{"compound": "Cu1 Pd6", "space_group": "R-3", "method": "r2SCAN", "mass density [g/cm3]": 11.49, "average nearest-neighbour interatomic distance [angstrom]": 2.695, "a [angstrom]": 7.249, "lattice constant c [angstrom]": 6.691, "avg. NN distance at the Pd site (12 neighbors) [angstrom]": 2.739}